DFT results

Task: estimate the r2SCAN meta-GGA result for KSrB12 (Fm-3m).
Answer: calculated band gap 0.00 eV